GaAl2 [P-3m1], -2.4% biaxial strain in the (0001) plane
functional: BLYP
density of states within about 0.2 eV of the Fermi level: 0.423 states/eV per atom
energy relative to the unstrained cell: 1.888 meV/atom